Compound	Symmetry	Method	ρ_calc [g/cm³]	E_hull (compound itself excluded from the hull) [meV per atom]	Cohesive energy E_c [eV atom⁻¹]
Na3BO3	P21/c	r²SCAN	2.54	-73	4.70
SrSnN₂	R3̄m	r²SCAN+rVV10	6.80	61	4.26